Task: estimate the DFT-PBEsol result for O4Tl2W (#121) (remark: without LO-TO splitting).
Answer: highest zone-center phonon frequency 907 cm-1

Task: estimate the MACE-MPA-0 (machine-learned potential) result for IrLaSb (#109).
Answer: lowest optical phonon at the zone centre (negative if imaginary) 34.73 cm⁻¹

Q: What does MACE-MPA-0 (machine-learned potential) give for Ru3W (#139)?
A: The elastic constant C44 is 188.7 GPa, the Poisson's ratio (Hill average) is 0.291, the longitudinal speed of sound in a polycrystal is 6.125 km/s, the transverse speed of sound in a polycrystal is 3.323 km/s and the elastic Debye temperature is 452.8 K.

Task: estimate the GAM result for Co6Ga4MnV (#12) (remark: doubtful).
Answer: formation energy -0.4 eV/atom

Q: What does DFT (r2SCAN) give for WC-type NNb (at 5 GPa)?
A: The change in volume is -1.462 %.

Q: What does DFT (r2SCAN) give for AlLa2Te (#123)?
A: The density of states within about 0.2 eV of the Fermi level is 0.818 states/eV per atom, the mean Fermi velocity is 3.317 10⁵ m/s, the Drude plasma energy (mean over directions) is 3.060 eV, the Drude plasma energy (in the basal plane) is 2.767 eV, the Drude plasma energy (along c) is 3.576 eV and the resistivity times mean free path, ρλ (mean over directions) is 22.05 10⁻¹⁶ Ω m².

Q: What does GW (G0W0@r²SCAN) give for AgBr4Cs5 (#139)?
A: The calculated smallest direct gap is 3.634 eV.

Task: estimate the DFT-PBEsol result for Pt2AgCu (P4mm).
Answer: formation energy 0.0 eV/atom

Q: What does SevenNet-0 (machine-learned potential) give for SnTeTl2 (#122)?
A: The volume is 40 Å³/atom.

Task: estimate the HISS result for Ca2Au2AsP (Cm).
Answer: calculated band gap 0.0 eV

Q: What does evGW0@r²SCAN give for AgCl5Li4 (#160) (+2% uniaxial strain along [1-100])?
A: The calculated smallest direct gap is 5.506 eV.

Task: estimate the AM05 result for MgIn3 (I4/mmm).
Answer: density of states within about 0.2 eV of the Fermi level 0.399 states/eV per atom and mean Fermi velocity 12.30 10⁵ m/s